{"formula": "HgSe2TeZn2", "sg": "No. 8", "xc": "M06", "computed electronic band gap [eV]": 0.53}
{"formula": "Mg2O3Zn", "sg": "No. 129", "case": "uniaxial strain ∥ [100]: -1.5%", "xc": "GLLB-SC", "computed electronic band gap [eV]": 4.17}